According to r2SCAN+rVV10, the etch step (*Si)SiH2F + H2O(g) → *SiH + SiH2F(OH)(g) (H2O breaking the last Si-Si back bond) on Si(111) with a single hydrogen atom chemisorbed on each first-layer silicon atom (1.15 nm² cell) (remark: its k-points omit Γ, so the gap may be too wide) has a highest occupied level of the slab (before the step, relative to vacuum) of -5.18 eV, a lowest unoccupied level of the slab (before the step, relative to vacuum) of -3.75 eV and a highest occupied level of the slab (after the step, with any gaseous product gone, relative to vacuum) of -5.05 eV.
At the r2SCAN+rVV10 level, the etch step (*O)3SiF + CH3F(g) → (*O)2SiF2 + *OCH3 (CH3F breaking the Si-O back bond) on α-cristobalite SiO2(101) with 4.9 F per nm² (1.63 nm² cell) shows a highest occupied level of the slab (before the step, relative to vacuum) of -9.39 eV, a lowest unoccupied level of the slab (before the step, relative to vacuum) of -2.33 eV and a change in the cell's outward dipole (at the transition state, from the surface before the step) of 0.57 e Å.